First-principles data

PBEsol gives diffusion of the Ti self-interstitial along the Σ5 (210)[001] symmetric tilt grain boundary in rock-salt TiN (remark: not checked against measurements) a segregation energy from the same defect in bulk TiN (negative if bound) of -8.50 eV.